| crystal | system | theory | remark | preferred charge state for a Fermi level at the valence band top of amorphous HfO2 [e] | stable charge state at the CBM of amorphous HfO2 [e] |
|---|---|---|---|---|---|
| missing O atom with H added, near the boundary of amorphous HfO2 on amorphous SiO2 | d_int = 1.2 Å (in a-HfO2, from interface #1) | HISS | one site in one model; shallow levels aren't counted; the passivant doesn't stay bonded at the defect; includes a wider rearrangement of the stack; its rebonding leaves an atom further out short of a bond; its depth differs with its charge | 3 | -1 |